[HSE06] gallium mononitride, cadmium incorporated on the gallium sublattice adjacent to magnesium incorporated on the gallium sublattice (Cd_Ga–Mg_Ga), in its lowest form at each charge (remark: not checked against measurements): lowest principal value of the elastic dipole (positive if it expands the crystal) (charge -1, Fermi level at the valence band top) = 11.1 eV, middle principal value of the elastic dipole (positive if it expands the crystal) (charge -1, Fermi level at the valence band top) = 16.1 eV, highest principal value of the elastic dipole (positive if it expands the crystal) (charge -1, Fermi level at the valence band top) = 16.7 eV